{"formula": "substitutional W (for Al) at the NiAl/wurtzite-AlN (110)/(000-1) coincidence interface, AlN N-terminated", "case": "most stable site, one solute atom per 0.93 nm², matched at 8:11 surface cells, rotated by 12.4°, AlN strained by 3.7% and -2.7%", "xc": "r2SCAN", "remark": "an idealized interface, with no sites tried inside the AlN", "shortest W-Ni distance from the solute [Å]": 2.37, "shortest W-Al distance from the solute [Å]": 2.82, "Bader charge of the W solute [e]": 0.44, "Voronoi volume of the W solute [Å³]": 12.0}